CuMg(SeO4)2 (001) (P2_1/c, monoclinic) (O termination above O, Se, O and O, from the bulk band edges) was studied in DFT-r2SCAN, where its VBM depth below vacuum equals 9.6 eV.
Within DFT-r2SCAN, stannite Cu2CdSnS4 (I-42m, tetragonal) is found to have a volume of 21 Å³ per atom.
The (0001) surface of CaAgBi (P63mc) (ending in Ag over Bi) was studied in r2SCAN+rVV10, where its work function φ equals 4.9 eV.
Ge on Al's site next to interstitial O in alpha-Al2O3 (R-3c) was studied in DFT-HSE06, where its metastable (+/0) CTL above the VBM equals 4.10 eV, its metastable (+/0) CTL below the CBM equals 4.00 eV, its metastable (0/-) CTL above the VBM equals 3.35 eV, its metastable (0/-) CTL below the CBM equals 4.75 eV, its metastable (-/2-) CTL above the VBM equals 6.04 eV and its metastable (-/2-) CTL below the CBM equals 2.07 eV.